Calculations on HfTaSi (Ima2) with MACE-MPA-0 (machine-learned potential) yield a cell volume per atom of 17.4 Å³ per atom.

Calculations on CrWMoO9 (P2/m) with DFT (PBE) yield a cell volume per atom of 14.5 Å³ per atom.